crystal & space group & case & functional & remark & result \\
\hline
monoclinic LaYSc$_{2}$Au$_{4}$Al$_{4}$ & No. 12 & constrained to the LaYSc$_{2}$Au$_{4}$Ga$_{4}$ lattice & DFT (PBEsol) & without LO-TO splitting & highest-frequency Γ mode without LO–TO splitting 343 cm-1 \\
rhombohedral CdO & No. 160 & -2% [0001] uniaxial strain & DFT (r2SCAN) & - & lowest q = 0 optical phonon frequency ν$_{opt}$ (minus sign if imaginary) 46.91 cm-1 \\
L10 MnAl & - & -1% [100] uniaxial strain & hybrid DFT (HSE06) & doubtful & volume per atom 15.1 Å^3/atom \\
trigonal La$_{3}$Te$_{2}$S & No. 164 & 2 GPa & DFT (PBEsol) & - & phonon-limited in-plane resistivity ρ$_{ab}$ at room temperature 33.43 μΩ cm; ρ$_{c}$ (phonon-limited, 300 K) 28.40 μΩ cm; λ 0.361; electronic MFP λ$_{e}$ (T = 300 K) 5.763 nm \\
tetragonal GeSi$_{4}$C$_{5}$ & No. 82 & - & DFT-LDA & - & reciprocal of the direction-averaged inverse hole effective mass 0.477 m0 \\
orthorhombic TiV$_{2}$Co$_{6}$Sn$_{3}$ & No. 71 & 16 GPa & DFT (r2SCAN) & - & total magnetic moment per atom 0.67 μB/atom \\
Na2PtSe2 & Cmc21 & - & hybrid DFT (HSE06) & - & lattice constant a 3.703 Å; lattice constant b 10.81 Å; length of lattice vector c 11.38 Å; crystallographic density D$_{x}$ 5.813 g/cm³; mean nearest-neighbour distance 2.675 Å; shortest Pt–neighbor distance in the first coordination shell 2.470 Å \\
rhombohedral Sc$_{2}$N & No. 166 & - & rVV10 & - & computed band gap E$_{g}$ 0.00 eV \\